Calculated properties

[r²SCAN+rVV10] Cs2CuNbTe4 (Fddd, no. 70): energy above hull = 5 meV/atom, cohesive energy = 3.63 eV/atom, density = 5.00 g/cm³, formation energy with spin-orbit coupling = -0.813 eV/atom